Calculated properties

A neutral manganese-on-bismuth antisite (MnBi) in Bi₂Mn₂Ca (P-3m1, no. 164) (30-atom cell) was studied in LDA (remark: doubtful: the moment doesn't fit the electron count, so bands are partly filled on this k-mesh), where its total magnetic moment per cell equals 4.906 μB and its largest single-site spin moment (m_max) equals 4.506 μB.

A neutral oxygen vacancy (VO) (site 4 of 6) in Sn₂CdMg₃O₆ (Pm, no. 6) (24-atom cell) was studied in rVV10 (remark: doubtful), where its total magnetic moment per cell equals 0.111 μB and its largest single-site spin moment (m_max) equals 0.006 μB.